When isopropoxodimethylaluminium adsorbed on bare Ru(0001) (1.01 nm² cell) is calculated with rev-vdW-DF2//r²SCAN+rVV10 (remark: this method missed its lab check on desorption), the energy of molecular adsorption, with negative values meaning bound is -2.02 eV. When tricarbonyl(trimethylenemethane)ruthenium adsorbed on a full inhibitor layer of (3-aminopropyl)triethoxysilane (bound by APTES + H* → SiC7H18NO2* + C2H6O; 1.4 per nm²), less one molecule per cell, on a-SiO₂ slab with 4.1 surface OH per nm² (in-plane cell area 1.45 nm²) is calculated with HSE06-D3(BJ)//r²SCAN+rVV10 (remark: not checked against measurements; one patch of a glass that a learned potential made; the slab has a lower form), the energy of molecular adsorption, with negative values meaning bound is -0.88 eV.